InGa₂Sb₃ (P3m1, #156), neutral gallium-on-indium antisite defect, 24-atom supercell, elemental reference states by PBE => formation energy -0.16 eV